Simulation summary

Compound; Symmetry; System; Method; Result
YRhPtPd intermetallic; Pmmm; on the lattice of ScRhPtPd; HSEsol+SOC; "density of states N(E) averaged over approximately EF ± 0.2 eV 0.722 states/eV per atom; average band velocity magnitude at EF 4.602 10⁵ m/s"
ordered ZrS0.5Se0.5Te; P3m1; -; LDA; density of states N(E) averaged over approximately EF ± 0.2 eV 0.430 states/eV per atom
LiAg2Al intermetallic; Fm-3m; -; GGA-PBEsol; "density of states N(E) averaged over approximately EF ± 0.2 eV 0.268 states/eV per atom; average band velocity magnitude at EF 12.21 10⁵ m/s; Drude ħω_p (rms average over x, y and z) 8.425 eV; direction-averaged ρλ 8.644 10⁻¹⁶ Ω m²"
CdSc3O; Pm-3m; -; GGA-PBEsol; "density of states N(E) averaged over approximately EF ± 0.2 eV 0.442 states/eV per atom; Voigt–Reuss–Hill shear modulus 77.99 GPa; modulus of elasticity (Hill average) 188.2 GPa; elastic tensor component C11 205.3 GPa; elastic tensor component C12 57.78 GPa; elastic tensor component C44 80.96 GPa"
211 MAX phase Ta2AlC; -; -; rev-vdW-DF2; density of states N(E) averaged over approximately EF ± 0.2 eV 0.340 states/eV per atom
MgPtPd2; P4/mmm; -; SCAN; density of states N(E) averaged over approximately EF ± 0.2 eV 0.910 states/eV per atom
MgPdCuGa intermetallic; F-43m; on the lattice of MgPdCuSi; HSE06; "density of states N(E) averaged over approximately EF ± 0.2 eV 0.236 states/eV per atom; average band velocity magnitude at EF 13.57 10⁵ m/s"
Zr2RuIn intermetallic; P4/mmm; -; HSE06; "density of states N(E) averaged over approximately EF ± 0.2 eV 0.608 states/eV per atom; average band velocity magnitude at EF 3.297 10⁵ m/s"
WTiSiGe; Pmm2; -; GGA-PBEsol; "density of states N(E) averaged over approximately EF ± 0.2 eV 0.397 states/eV per atom; Voigt–Reuss–Hill shear modulus 70.17 GPa; modulus of elasticity (Hill average) 186.2 GPa; νH 0.327; longitudinal wave velocity of the polycrystalline aggregate 5.436 km/s; transverse acoustic velocity vT in polycrystalline form 2.757 km/s"
europium lanthanum palladium antimonide EuLaPd2Sb2; P-3m1; -; HISS; "density of states N(E) averaged over approximately EF ± 0.2 eV 0.242 states/eV per atom; spin polarisation in the vicinity of the Fermi level 3.35 %; max. atomic spin moment ms 7.000 Bohr magnetons"
Ti3VCN3; Pmm2; -; LDA; density of states N(E) averaged over approximately EF ± 0.2 eV 0.438 states/eV per atom
YCuIn5 intermetallic; P4/mmm; -; HSE06; "density of states N(E) averaged over approximately EF ± 0.2 eV 0.328 states/eV per atom; Voigt–Reuss–Hill shear modulus 21.86 GPa; modulus of elasticity (Hill average) 58.49 GPa; elastic tensor component C11 99.18 GPa; elastic tensor component C12 31.53 GPa; elastic tensor component C13 48.89 GPa"